Simulation summary

Q: What does SG4 give for CuGa3P2S2 (space group P-4m2) (remark: without LO-TO splitting)?
A: The highest-frequency Γ mode without LO–TO splitting is 384 1/cm.

Q: What does MACE-MPA-0 (machine-learned potential) give for ordered PbS0.2Se0.8 (space group I4/mmm)?
A: The formation enthalpy is -0.57 eV/atom.

Task: estimate the DFT-r2SCAN result for Au2ZnSnSeTe3 (space group Cm).
Answer: formation enthalpy -0.20 eV/atom

Task: estimate the PET-OMat-S+D3(BJ) (machine-learned potential) result for thallium oxychloride (TlOCl) (space group Pmmn).
Answer: directionally averaged lattice thermal conductivity κL at room temperature 3.530 W m⁻¹ K⁻¹ and κl,avg (300 K, no isotope scattering) 3.549 W m⁻¹ K⁻¹

Q: What does DFT (LDA) give for NaK2F3 (space group I4/mmm) (remark: without LO-TO splitting)?
A: The highest-frequency Γ mode without LO–TO splitting is 335 1/cm.

Q: What does DFT-r2SCAN give for Ba2NF (space group R-3m) (at p = 6 GPa) (remark: doubtful)?
A: The static dielectric constant is 67.5.

Q: What does MACE-MPA-0+D3(BJ) (machine-learned potential) give for Ca6SeS4 (space group C2/m)?
A: The formation enthalpy is -2.02 eV/atom.

Task: estimate the DFT-HSE06 result for LaRu2SiAs (space group I4mm) (biaxially strained by -0.5% in the (001) plane).
Answer: atomic volume 17.8 A^3/atom